1. Mg2Rh6C (Fm-3m, No. 225): PBEsol (remark: without LO-TO splitting) highest phonon wavenumber at q = 0 (without LO–TO splitting) 601 cm⁻¹
2. TiCu3 (Pmmn, No. 59), uniaxial ε_[010] = -3%, ε⊥ = 0: r²SCAN (remark: without LO-TO splitting) highest phonon wavenumber at q = 0 (without LO–TO splitting) 293 cm⁻¹